Calculated properties

Task: estimate the DFT (PBEsol) result for Bi₂ZnK₄ (#20).
Answer: theoretical widest gap near the Fermi level 0.450 eV and theoretical gap between filled and empty levels 0.450 eV

Task: estimate the r2SCAN+D4 result for Se substituting for Cl (site 1 of 2) in CuGaCl2I2 (P1) (1 in 12).
Answer: net spin moment of the cell 1 μB and largest spin moment on one atom 0.321 μB

Task: estimate the optPBE-vdW result for Hg₂MgS₃ (#36).
Answer: hole mass (harmonic mean over directions) 0.311 m_e

Task: estimate the MACE-MPA-0 (machine-learned potential) result for a cobalt dopant on a ruthenium site in Al₃CuRu (#107) (1 of 5 replaced).
Answer: substitution energy 0.91 eV

Q: What does HSE06 hybrid DFT give for a manganese dopant on a cobalt site in CoSr₂TeO₆ (#14) (1 of 4 replaced) (remark: doubtful: it includes the strain energy of another functional's geometry)?
A: The substitution energy is -0.96 eV.

Task: estimate the r2SCAN meta-GGA result for a neutral copper vacancy in CuLaO₃ (#14) (40-atom host supercell).
Answer: net spin moment of the cell 3 μB and largest spin moment on one atom 0.789 μB

Task: estimate the r2SCAN meta-GGA result for PtSc₆Te₂ (#189).
Answer: volume 22.2 Å³ per atom

Q: What does DFT (PBEsol) give for neutral hydrogen at an interstitial site in AgCsC₂ (#131) (32-atom host supercell)?
A: The net spin moment of the cell is 1 μB and the largest spin moment on one atom is 0.177 μB.

Q: What does r2SCAN meta-GGA give for Mg₄N₂HF (#74)?
A: The onset of strong absorption (10 per μm) is 4.118 eV, the reflectance at 589 nm is 13.34 %, the refractive index at 589 nm is 2.150, the extinction coefficient at 589 nm is 0.039, the refractive index at 193 nm is 1.908 and the extinction coefficient at 193 nm is 1.088.

Task: estimate the r2SCAN meta-GGA result for the (110) surface of Y2Cu2Ga (Cmmm) (11.6 Å film).
Answer: surface energy 1.42 J/m²

Q: What does DFT (PBEsol) give for a neutral Pd-on-Ni antisite in PdNiGe (P4/nmm) (24-atom cell)?
A: The density of states within about 0.4 eV of the Fermi level is 0.217 states/eV per atom.

Task: estimate the r2SCAN meta-GGA result for Pd substituting for Ag in CaAg2O4 (I41/a) (1 in 8).
Answer: substitution energy -0.55 eV

Q: What does BEEF-vdW give for a neutral iron-on-chlorine antisite defect (1-fold site) in FeCl₄ (#65) (30-atom host supercell) (remark: doubtful: the moment doesn't fit the electron count, so bands are partly filled on this k-mesh)?
A: The net spin moment of the cell is 3.641 μB and the largest spin moment on one atom is 3.715 μB.

Q: What does HSE06 hybrid DFT give for Pt₄La (#139)?
A: The theoretical band gap is 0.00 eV.

Task: estimate the r2SCAN meta-GGA result for VTaRu₂O₈ (#44).
Answer: volume 10.5 Å³ per atom

Task: estimate the MS-B86bl result for N substituting for S in TiPtSTe3 (P3m1) (1 in 4).
Answer: density of states within about 0.4 eV of the Fermi level 0.336 states/eV per atom, net spin moment of the cell 0.000 μB and largest spin moment on one atom 0.000 μB

Task: estimate the HSEsol result for a strontium dopant on a niobium site in 1T-NbSe₂ (1 of 9 replaced).
Answer: density of states within about 0.4 eV of the Fermi level 0.377 states/eV per atom

Q: What does AM05 give for CrRh3 (Pm-3m)?
A: The density of states within about 0.4 eV of the Fermi level is 1.084 states/eV per atom, the spin polarisation near the Fermi level is 32.36 % and the largest spin moment on one atom is 1.853 μB.

Q: What does DFT-LDA give for the (110) surface of CoNi3Cu2 (P4mm) (3.5 Å film) (remark: doubtful)?
A: The spin polarisation near the Fermi level is -71.69 %.

Q: What does N12 give for the (100) surface of Cs2IrCl4Br2 (I4/mmm) (7.4 Å film)?
A: The work function is 5.83 eV.

Q: What does r2SCAN meta-GGA give for the (100) surface of PdTl2Br2Cl4 (I4/mmm) (13.9 Å film)?
A: The theoretical band gap is 0.92 eV.

Task: estimate the r2SCAN+rVV10 result for As substituting for Te (site 4 of 4) in NbMo2ReTe8 (Pmm2) (1 in 32).
Answer: theoretical widest gap near the Fermi level 0.388 eV and theoretical gap between filled and empty levels 0.000 eV

Q: What does HSE06 hybrid DFT give for the (100) facet of NbAsO₅ (#85) (slab thickness = 16.5 Å)?
A: The theoretical band gap is 4.08 eV.

Task: estimate the PET-OMAD-S (machine-learned potential) result for a neutral Mg vacancy (8-fold site) in MgCuAs (Pnma) (48-atom cell, from the pure elements).
Answer: defect formation energy 1.14 eV

Q: What does r2SCAN meta-GGA give for the (112̄0) facet of CuKSe (#194) (slab thickness = 8.2 Å)?
A: The surface energy is 0.39 J/m².

Task: estimate the BEEF-vdW result for the (101̄0) facet of Ni₃Pt (#166) (slab thickness = 6.8 Å).
Answer: theoretical band gap 0.00 eV

Q: What does HSE06 hybrid DFT give for the (110) facet of PdTi (#123) (slab thickness = 15.8 Å)?
A: The density of states within about 0.2 eV of the Fermi level is 1.012 states/eV per atom.

Q: What does DFT (PBEsol) give for an arsenic dopant on a sulfur site (site 1 of 3) in ordered GeS₀.₅Se₀.₅ (#156) (1 of 12 replaced) (remark: doubtful)?
A: The substitution energy is 0.76 eV.

Task: estimate the MACE-MPA-0 (machine-learned potential) result for Pd₅NiCo₆Fe₃ (#8).
Answer: shear modulus (Hill average) 70.78 GPa, Young's modulus (Hill average) 186.0 GPa, highest zone-centre vibration of the computed cell 228.6 cm⁻¹, Poisson's ratio (Hill average) 0.314, longitudinal speed of sound in a polycrystal 5.238 km/s and transverse speed of sound in a polycrystal 2.729 km/s

Q: What does DFT-LDA give for Bi₂Ag₂O₂SSe (#99)?
A: The theoretical widest gap near the Fermi level is 0.326 eV and the theoretical gap between filled and empty levels is 0.326 eV.

Task: estimate the HSE06 hybrid DFT result for a neutral O interstitial in NaNiAsO4 (P-1) (42-atom cell).
Answer: largest shift of a host atom 1.042 Å

Q: What does DFT (PBEsol) give for a (100) slab of Sc₅GeS₅ (≈11-Å-thick layer with the outermost Sc substituted by In, indices in the ordered crystal's lattice basis) (remark: doubtful)?
A: The work function is 5.28 eV.